Calculated properties

| formula | space group | case | theory | calculated VBM–CBM gap [eV] |
|---|---|---|---|---|
| Ti₂Nb intermetallic | - | film with its surfaces parallel to the (001) planes, about 13 Å thick, with Hf for the outermost Ti | HSE06 | 0.0 |
| (1 0 0)-oriented orthorhombic HgCuSI surface | Pna2₁ | 10.6 Å film | HSEsol | 2.2 |
| tetragonal Ti₈In intermetallic | I4/mmm | (0 0 1) slab, 3.9 Å film | HISS | 0.0 |
| KRbCdCl2Br2 | Cmcm | - | HSEsol | 3.9 |
| Pd4CuSn | C2/m | (010) surface, 12.9 Å film | HSE06 | 0.0 |
| hexagonal strontium gold arsenide (SrAuAs) | P6₃/mmc | (11-20) slab, 6.7 Å film | PBEsol | 0.0 |
| RbScO2 | I-42d | - | HSE06 | 5.0 |
| tetragonal Fe₃Pd₅ intermetallic | P4/mmm | (1 1 0) slab, 9.6 Å film | HSE06 | 0.0 |